Calculated properties

Calculations on Ga2Mn2Th (I4/mmm) with DFT (r2SCAN) yield a bulk modulus B of 92 GPa.
With r²SCAN+rVV10, we obtain for Mn2Re4O16(O2)·12H2O (P-1) a bulk modulus B of 18 GPa.
With r²SCAN+U, we obtain for Fe2O3 (C2/m) a bulk modulus B of 173 GPa. As measured, Fe2O3 (R-3c) has a bulk modulus of 206.6 GPa (adiabatic).
Calculations on AlAu (Pnma) with DFT (r2SCAN) yield a bulk modulus B of 116 GPa.
With r²SCAN+rVV10, we obtain for HgGeTe2 (R-3m) a bulk modulus B of 57 GPa.
With DFT (r2SCAN), we obtain for AgInS2 (silver indium sulfide) (R-3m) a bulk modulus B of 76 GPa. As measured, AgInS2 (chalcopyrite, I-42d) has a bulk modulus of 54.1 GPa.
With DFT (r2SCAN), we obtain for Zn3Be3P4 (P-43m) a bulk modulus B of 86 GPa.
With DFT (r2SCAN), we obtain for GaMn4V3 (P4/mmm) a bulk modulus B of 93 GPa.